First-principles data

According to r2SCAN meta-GGA, MgZnO2 (Pmc21) with 6.25% of the Mg sites occupied by Mo (1.3×10²¹ cm⁻³) (ordered alloy, periodic array of neutral dopants, at the undoped r2SCAN lattice, third-lowest competing form, site symmetry m) (remark: not checked against measurements) has a ΔE with respect to the energetically preferred structure of site symmetry 1 of 0.30 eV, a mean Mo nearest-neighbour bond length of 2.035 angstrom, a length of the shortest bond to molybdenum of 1.942 angstrom, a longest Mo nearest-neighbor bond length of 2.142 angstrom, an off-site displacement of the molybdenum atom of 0.35 angstrom and a total magnetic moment per dopant of 1.01 μB.